Computed values

formula; symmetry; system; method; remark; result
β-Si3N4; -; substitutional arsenic impurity at the silicon site (As_{Si}), charge 0, spin 1/2, about Cs symmetry, nucleus: N with 2 Si at 1.68 to 1.71 Å and 1 As at 1.93 Å, 1.93 Å from the atom with the most spin, mean of 2 alike; HSE06; this charge is never the stable one; "isotropic ¹⁴N hyperfine coupling a 91.9 MHz; axial ¹⁴N hyperfine coupling b (A∥ = a + 2b) 10.9 MHz; quadrupole coupling eQVzz/h of ¹⁴N -2.52 MHz; field-gradient asymmetry η 0.68; net spin on the atom (in its Voronoi cell) 0.224 electrons; net s spin on the atom (in its PAW sphere) 0.031 electrons"
wurtzite GaN; -; substitutional lithium impurity at the gallium site (Li_{Ga}), charge 0, spin 1, about Cs symmetry, nucleus: N with 3 Ga at 1.95 Å and 1 Li at 2.33 Å, with the most spin, mean of 2 alike; PBEsol on HSE06 geometries; -; "isotropic ¹⁴N hyperfine coupling a 7.14 MHz; axial ¹⁴N hyperfine coupling b (A∥ = a + 2b) 10.5 MHz; quadrupole coupling eQVzz/h of ¹⁴N 1.51 MHz; net spin on the atom (in its Voronoi cell) 0.479 electrons"
Si2N2O; Cmc2_1; oxygen on the nitrogen site paired with a vacant nitrogen site (O_{N}–Va_{N}), charge -1, spin 1/2, about C1 symmetry, nucleus: N with 3 Si at 1.71 to 1.80 Å, 3.77 Å from the atom with the most spin; DD-PBE0 on HSE06 geometries; -; "isotropic ¹⁴N hyperfine coupling a 31.9 MHz; axial ¹⁴N hyperfine coupling b (A∥ = a + 2b) 1.96 MHz; quadrupole coupling eQVzz/h of ¹⁴N -2.32 MHz; net spin on the atom (in its Voronoi cell) 0.055 electrons"
InGaZnO4; P2/m; N on O's site next to a vacancy of Zn, Ga and Zn ordered in rows, charge -2, spin 1/2, on the O site with 2 Ga and 2 Zn at a mean 2.03 Å, about Cs symmetry, nucleus: N with 2 Ga at 1.90 Å and 1 Zn at 1.95 Å, part of the defect and with the most spin; DD-PBE0 on HSE06 geometries; -; "isotropic ¹⁴N hyperfine coupling a 34.7 MHz; axial ¹⁴N hyperfine coupling b (A∥ = a + 2b) 41.6 MHz; quadrupole coupling eQVzz/h of ¹⁴N 4.23 MHz; net spin on the atom (in its Voronoi cell) 0.908 electrons"